Computed values

Calculations on lanthanum nickel copper germanide (La2NiCuGe2) (space group P-6m2) with r2SCAN meta-GGA yield a formation energy of -0.8 eV per atom.